Formula  Symmetry  Case  experimental value  Theory  Remark  Result
HfNbSe4  P2/m, no. 10  -  -  DFT-r2SCAN  doubtful: it includes the strain energy of another functional's geometry  E_form -1.22 eV/atom
Rb2TlAsO4  Imm2, no. 44  -  -  r2SCAN+D3(BJ)-ATM  -  softest optical mode frequency at q = 0 (negative if unstable) 35.89 cm-1; mean electronic dielectric constant ε∞ 3.208; zero-frequency electronic refractive index (directional average) 1.791
RbKCaPbO4  P2/m  -  -  DFT-PBEsol  -  E_form -1.70 eV/atom
BaLi2AlS4  I222, no. 23  -  -  DFT-PBEsol  -  calculated band-gap energy 0.00 eV
SrZn3Ga  I4mm  -  -  DFT-r2SCAN  -  density of electronic states g(E) within roughly 0.2 eV on either side of the Fermi level 0.407 states/eV per atom; ħω_p (directional average) 5.859 eV; ωp (basal plane) 5.710 eV; intraband plasma frequency ωp (E ∥ c) 6.147 eV; product of resistivity and electron mean free path, averaged over directions 12.11 10⁻¹⁶ Ω m²; ρλ figure of merit for basal-plane transport 11.70 10⁻¹⁶ Ω m²
ScNi4Al  Cmmm  -  -  HSE03  -  volume 13.0 Å^3/atom
Ga6Se5S  P3m1, no. 156  uniaxial strain ∥ [1-100]: +2.4%, transverse dimensions constant  -  rVV10  -  strain energy Es 3.839 meV atom⁻¹; uniaxial stress (+ tensile, − compressive) 1.999 GPa
MgZr3N  Pmmm, no. 47  uniaxial strain ∥ [100]: -3.6%, transverse dimensions constant  -  PET-OMAD-S (machine-learned potential)  -  strain energy Es 14.59 meV atom⁻¹; uniaxial stress (+ tensile, − compressive) -7.159 GPa
L10 NiPd  P4/mmm  -  -  optB88-vdW  -  volume 13.2 Å^3/atom
GaBP2  P3m1, no. 156  -  -  DFT-HSE06  -  calculated smallest direct gap 1.207 eV
rock-salt ZnO  Fm-3m, no. 225  +0.5% [001] uniaxial strain  unstrained ZnO (phase not stated): band gap = 3.2 eV (near room temperature)  TPSS  -  calculated band-gap energy 0.82 eV
CsLuS2  P63/mmc, no. 194  -  -  PET-OMat-S (machine-learned potential)  without LO-TO splitting  maximum zone-center phonon frequency (no LO-TO splitting) 280 cm-1